When an H atom (of a hydroxyl; nearest O at 0.989 and 1.83 Å; its O has In at 2.20 Å (which has 6 O), In at 2.20 Å (7 O), In at 2.48 Å (6 O)) at interstitial H (charge +1; as a hydroxyl; nearest metals In at 2.5 Å, In at 2.6 Å, Ga at 2.6 Å, In at 3.0 Å and In at 3.3 Å) in amorphous oxide of In and Ga in the atomic ratio 2:1 is calculated with r²SCAN (remark: such values missed their lab check, which had only other elements; a learned potential made the glass), the quadrupole coupling C_Q of ²H is 0.227 MHz and the field-gradient asymmetry η is 0.03.

We ran r²SCAN on Bi at the fcc Cu Σ13 (320)[001] symmetric tilt boundary (substituting for Cu 1.7 Å from the boundary plane, one solute atom per 0.69 nm²) (remark: this method missed its lab check) and found that its segregation energy from a substitutional site in bulk Cu (negative if bound) is -0.91 eV.